First-principles data

[HSE06] ZnCu2SiTeSe3 [Cm, #8]: theoretical band gap = 1.34 eV